compound & method & remark & result \\
\hline
AlH$_{2}$I* → AlHI* + H* on the Al-terminated θ-CuAl$_{2}$(001) surface & rev-vdW-DF2 & - & Al-H separation at the saddle point for the dissociating bond 2.33 Å; magnitude of the TS imaginary frequency with the slab atoms held fixed 117 cm-1; Bader charge on the adsorbate in the transition state (net) -1.22 e; ZPE correction to E$_{a}$,fwd -0.03 eV \\
elementary step AlH$_{2}$(N(CH$_{3}$)$_{3}$)* → AlH(N(CH$_{3}$)$_{3}$)* + H* over the Al/Ni-terminated NiAl(110) slab & rev-vdW-DF2 & - & Al-H separation at the saddle point for the dissociating bond 2.59 Å; magnitude of the TS imaginary frequency with the slab atoms held fixed 343 cm-1; Bader charge on the adsorbate in the transition state (net) 0.61 e; ZPE correction to E$_{a}$,fwd -0.05 eV \\
reaction AlH(N(CH3)2)* → Al(N(CH3)2)* + H* on Al-terminated Al3Ta(110) & rev-vdW-DF2 & - & Al-H separation at the saddle point for the dissociating bond 3.30 Å; magnitude of the TS imaginary frequency with the slab atoms held fixed 351 cm-1; Bader charge on the adsorbate in the transition state (net) -1.00 e; ZPE correction to E$_{a}$,fwd -0.04 eV \\
AlH(CH$_{3}$)$_{2}$Cl* + ScCl$_{2}$* → Al(CH$_{3}$)$_{2}$Cl* + ScHCl$_{2}$* on Al$_{3}$Sc(111) (Al/Sc termination) & rev-vdW-DF2 & the barrier may be too low, as DFT didn't follow the whole path & Al-H separation at the saddle point for the dissociating bond 2.11 Å; H···Sc distance in the TS geometry (bond making) 2.26 Å; magnitude of the TS imaginary frequency with the slab atoms held fixed 85 cm-1; Bader charge on the adsorbate in the transition state (net) -0.95 e; ZPE correction to E$_{a}$,fwd -0.04 eV \\